crystal & space group & method & V/N [Å^3/atom] \\
\hline
MoTiC$_2$ & P3m1 & PBEsol & 11.5 \\
Ru$_3$Ga & P6$_3$/mmc & PET-OMat-S (machine-learned potential) & 14.0 \\